1. Hf₂CoCuGe₂ [No. 160], (11-20) facet, 8.2 Å film: DFT (PBEsol) ionization energy 4.18 eV
2. Sb₂SeTe₂, atomically thin sheet: DFT (PBEsol) (remark: doubtful) ionization energy 5.06 eV
3. orthorhombic tridymite (SiO2) [C2221], (110) surface, 13.2 Å film: HSE06 hybrid DFT ionization energy 7.62 eV; vs experiment: SiO2 (amorphous): ionisation energy 9.4 eV
4. In₂AlN₃ [No. 36], (100) facet, 15.3 Å film: DFT-LDA ionization energy 5.61 eV
5. SiGe [No. 15], (001) facet, 5.6 Å film, hydrogen-capped: DFT-LDA ionization energy 5.39 eV
6. LiBO₂ [No. 122], (110) facet, 8.9 Å film: HSE06@PBE ionization energy 7.91 eV
7. In₂GaSe₂S [No. 8], atomically thin sheet, 2 layers: PBEsol+D3 (remark: doubtful) ionization energy 5.63 eV
8. Mg₄SiGe [No. 166], (11-20) facet, 11.2 Å film: DFT (PBEsol) ionization energy 3.97 eV
9. Li₃GaAl₂O₆ [No. 12], (100) facet, 4.3 Å film: DFT (PBEsol) ionization energy 4.59 eV
10. GaN, (10-10) facet, 8.3 Å film: WC ionization energy 5.90 eV; vs experiment: GaN (P63mc): ionisation energy 7.5 eV (p-type; sum of electron affinity and band gap)
11. MoSe₂, atomically thin sheet, under -1% of biaxial strain in its plane: vdW-DF2 ionization energy 5.62 eV
12. rutile GeO₂ [No. 136], (110) facet, 12.5 Å film: r2SCAN meta-GGA ionization energy 8.27 eV
13. Sc₅AlN₆ [No. 12], (100) facet, 14.1 Å film: DFT (PBE) ionization energy 3.15 eV
14. In₃Al₃P₃Sb₂As [No. 157], (10-10) facet, 12.6 Å film: DFT-LDA ionization energy 4.82 eV
15. Bi₄Sb₂Te₉, neutral bismuth-on-antimony antisite defect in a sheet, 30-atom cell: PBEsol+D3(BJ) ionization energy 5.26 eV
16. Na₂CdSnSe₄ [No. 12], (010) facet, 9.9 Å film: DFT (PBEsol) ionization energy 4.85 eV